MnZnSiO₄ in R3̄ by r²SCAN+U => maximum local moment m_max 4.05 Bohr magnetons, magnetic polarization J 0.00 T, E(lowest non-FM order) − E(FM) -39 meV per magnetic atom
ReHf₅Ba₂₄O₃₆ in P3̄ by r²SCANh (remark: the magnetic order is undecided) => maximum local moment m_max 1.45 Bohr magnetons, magnetic polarization J 0.03 T
2H-NbTe₂ by r²SCAN+rVV10 (remark: the magnetic order is undecided) => maximum local moment m_max 0.59 Bohr magnetons, magnetic polarization J 0.00 T, magnitude of the spin polarization at the Fermi level 0.00 %, E(lowest non-FM order) − E(FM) -1 meV per magnetic atom
V₆NaSe₈ in R3̄ by r²SCAN+rVV10 => maximum local moment m_max 1.60 Bohr magnetons, magnetic polarization J 0.00 T, magnitude of the spin polarization at the Fermi level 0.00 %, E(lowest non-FM order) − E(FM) -84 meV per magnetic atom
IrMnO₄ in Cmmm by r²SCAN+rVV10 => maximum local moment m_max 2.68 Bohr magnetons, magnetic polarization J 0.41 T, magnitude of the spin polarization at the Fermi level 65 %, E(lowest non-FM order) − E(FM) 10 meV per magnetic atom
Nb₂FeMg₂O₈ in C2/c by r2SCAN meta-GGA (remark: the magnetic order is undecided) => maximum local moment m_max 3.45 Bohr magnetons, magnetic polarization J 0.32 T, E(lowest non-FM order) − E(FM) 0.0 meV per magnetic atom
Zr₃La₂Ge₄ in P2₁/c by r2SCAN meta-GGA => maximum local moment m_max 0.23 Bohr magnetons, magnetic polarization J 0.05 T, magnitude of the spin polarization at the Fermi level 14 %
SnFeNaO₄ in Pmc2₁ by r²SCAN+U => maximum local moment m_max 4.02 Bohr magnetons, magnetic polarization J 0.00 T, E(lowest non-FM order) − E(FM) -7 meV per magnetic atom
IrSc₆O₁₂ in R3̄ by r²SCAN+rVV10 (remark: the magnetic order is undecided) => maximum local moment m_max 1.20 Bohr magnetons, magnetic polarization J 0.16 T, E(lowest non-FM order) − E(FM) -5 meV per magnetic atom
PbFeO(BO3) in Pnma by r²SCAN+rVV10 => maximum local moment m_max 3.81 Bohr magnetons, magnetic polarization J 0.00 T, E(lowest non-FM order) − E(FM) -78 meV per magnetic atom
Ta2NbS6 in C2/m by r²SCAN+D4 (remark: the magnetic order is undecided) => maximum local moment m_max 0.19 Bohr magnetons, magnetic polarization J 0.00 T, magnitude of the spin polarization at the Fermi level 0.00 %, E(lowest non-FM order) − E(FM) -1 meV per magnetic atom
Ca16CrSi7O32 in P1 by r2SCAN meta-GGA (remark: the magnetic order is undecided) => maximum local moment m_max 1.42 Bohr magnetons, magnetic polarization J 0.03 T, E(lowest non-FM order) − E(FM) 0.0 meV per magnetic atom